Calculated properties

NaPbSeCl (R3m) was studied in MS2, where its electron band mass equals 0.35 m_0. Na2Rb2SSe (P4mm) was studied in GGA-PBEsol, where its electron band mass equals 0.27 m_0. Within GGA-PBEsol, Ca₂La₂O₂S₃ (C2/m) (remark: doubtful: it relaxed to a cell whose proportions differ from the given one's by over 8%) is found to have an electron band mass of 1.02 m_0. SrAg₂Te₂ (P-3m1) was studied in HLE16, where its electron band mass equals 0.20 m_0. GaBi3SeTe5 (Pm) was studied in HSE, where its electron band mass equals 0.24 m_0. B₂NP (P-4m2) (ε_biax = +1.6% in the (001) plane) was studied in LAK, where its electron band mass equals 0.36 m_0. Ti₂SnGeO₈ (Cmmm) was studied in r²SCAN, where its electron band mass equals 0.69 m_0. PbTiTeO6 (P312) was studied in r²SCAN, where its electron band mass equals 0.80 m_0. Within r²SCAN, Ag2ZnSiO4 (I-42m) is found to have an electron band mass of 0.33 m_0. Within r²SCAN, RbAgZrF₆ (P312) is found to have an electron band mass of 0.73 m_0. K₂InCl₅ (C2) was studied in r2SCAN+D4, where its electron band mass equals 0.72 m_0. Ca₂MgSe₃ (P-3m1) was studied in HLE17, where its electron band mass equals 0.56 m_0. Within DFT-LDA, BiGaF₆ (R-3) is found to have an electron band mass of 0.73 m_0. Cs₂Rb₆TeSe₃ (Fmm2) was studied in GGA-PBEsol, where its electron band mass equals 0.31 m_0. Li₂Al₂SSe₃ (C2) was studied in GGA-PBEsol, where its electron band mass equals 0.41 m_0. Rb2CdF4 (I4/mmm) was studied in r²SCAN, where its electron band mass equals 0.51 m_0. BaRaZrSnO6 (F-43m) was studied in MS0, where its electron band mass equals 0.45 m_0. Within GGA-PBEsol, Ga2In2TeS3Se2 (P1) is found to have an electron band mass of 0.14 m_0. Within r2SCAN+D3(BJ), GaBr₂I (P-1) is found to have an electron band mass of 1.06 m_0. Ba4PoTe3 (Pm-3m) was studied in LDA (VWN), where its electron band mass equals 0.37 m_0. Mg₂ZrO₄ (C2/m) was studied in mBJ (remark: doubtful), where its electron band mass equals 2.08 m_0. MgBeZn₂Te₄ (R3m) was studied in GGA-PBEsol, where its electron band mass equals 0.12 m_0. Within LDA (VWN), NaLi₃Cl₃Br (Pm-3m) is found to have an electron band mass of 0.40 m_0. Within r²SCAN, Cu₂MgSiS₃Te (Cm) is found to have an electron band mass of 0.31 m_0.